Calculated properties

According to r2SCAN, CSi [F-43m] (stretched along [100] with all other stress components relaxed to a constant 8 GPa hydrostatic pressure, stress and strain in excess of their hydrostatic values) has an ε_trans along [010] at ε_axial = +15% of -2.6 %, an ε_trans along [010] at ε_axial = +17.5% of -2.7 %, an ε_trans along [010] at ε_axial = +20% of -2.8 %, an ε_trans along [010] at ε_axial = +22.5% of -2.9 %, an ε_trans along [010] at ε_axial = +25% of -2.9 % and an ε_trans along [010] at ε_axial = +27.5% of -2.8 %.
At the r2SCAN level, an ordered alloy with Mn on 1 of 16 W sites in W [Im-3m] (charge-neutral W₁₅Mn cell with Pm-3m symmetry, uniaxial tensile loading along [100], all other stress components relaxed to zero) shows an ε_trans along [010] at ε_axial = +1% of -0.3 %, an ε_trans along [010] at ε_axial = +2.5% of -0.7 %, an ε_trans along [010] at ε_axial = +5% of -1.4 %, an ε_trans along [010] at ε_axial = +7.5% of -2.1 %, an ε_trans along [010] at ε_axial = +10% of -2.8 % and an ε_trans along [010] at ε_axial = +12.5% of -3.6 %.